Task: estimate the r²SCAN+rVV10 result for C₁₀H₁₈CuN₂O₈ in P2₁/c.
Answer: splitting between the top valence band and the next same-spin band 0.10 eV